Computed values

Formula & Symmetry & Case & Functional & Remark & Electron effective mass [m0] \\
\hline
LuAlH5F & I4mm & - & DFT (r2SCAN) & - & 0.70 \\
AsSe2 & C2/m & sheet, 3 layers & r²SCAN+rVV10 & - & 0.21 \\
Al$_{6}$PAs$_{5}$ & R3 & - & DFT (PBEsol) & doubtful & 0.30 \\
Mo$_{2}$S$_{2}$SeTe & C2/m & - & TASK & doubtful & 0.63 \\